Mn₃Co [Fm3̄m], (110) surface plane, 6.0 Å thick; HSE; D(E) averaged from about 0.2 eV below to about 0.2 eV above E_F 0.364 states/eV per atom; largest local spin magnetic moment μ_spin 4.281 μ_B
TaNb₄Mn₅ [P4/mmm]; WC; D(E) averaged from about 0.2 eV below to about 0.2 eV above E_F 0.328 states/eV per atom
Ta₃Ru₂Al [P4/mmm]; GGA-PBEsol; D(E) averaged from about 0.2 eV below to about 0.2 eV above E_F 0.708 states/eV per atom; shear modulus (VRH average) 83.42 GPa; Young's modulus (Voigt–Reuss–Hill average) 220.0 GPa; C11 398.4 GPa; C12 108.5 GPa; C13 143.3 GPa
ScGaAl, (001) film, about 8 Å thick (on the ordered crystal's own axes), with In for the outermost Ga; mBEEF; D(E) averaged from about 0.2 eV below to about 0.2 eV above E_F 0.519 states/eV per atom
Zr₆CuAs₂, thin film exposing the (101̄0) face, ca. 13 Å thick, in the ordered crystal's own setting, outermost Zr sites occupied by Nb; HSE; D(E) averaged from about 0.2 eV below to about 0.2 eV above E_F 0.498 states/eV per atom; spin polarization ratio near the Fermi energy 2.35 %; largest local spin magnetic moment μ_spin 1.126 μ_B
PdAg₄Sn [C2/m], (010) surface plane, 6.4 Å thick; HSE12s; D(E) averaged from about 0.2 eV below to about 0.2 eV above E_F 0.312 states/eV per atom
CoPdSb2 [P-3m1], (10-10) surface, 6.8 Å film; GGA-PBEsol; D(E) averaged from about 0.2 eV below to about 0.2 eV above E_F 0.800 states/eV per atom
La₅Ag₄Sn [P4/mmm], (110) surface plane, 10.5 Å thick; r²SCAN; D(E) averaged from about 0.2 eV below to about 0.2 eV above E_F 0.973 states/eV per atom
MgSc₂Co [P4/mmm]; GGA-PBEsol; D(E) averaged from about 0.2 eV below to about 0.2 eV above E_F 0.716 states/eV per atom; spin polarization ratio near the Fermi energy 1.77 %; largest local spin magnetic moment μ_spin 0.629 μ_B
Ba₄Au₃, thin film exposing the (101̄1) face, approximately 9 Å thick, with Ca on the outermost Ba sites; HSE; D(E) averaged from about 0.2 eV below to about 0.2 eV above E_F 0.757 states/eV per atom
Ti₇Mn₂ [C2/m], (001) surface plane, 17.9 Å thick; DFT-LDA; D(E) averaged from about 0.2 eV below to about 0.2 eV above E_F 1.216 states/eV per atom
Nb2Co3Al [P63/mmc], (10-10) surface, 4.2 Å film; r²SCAN; D(E) averaged from about 0.2 eV below to about 0.2 eV above E_F 1.240 states/eV per atom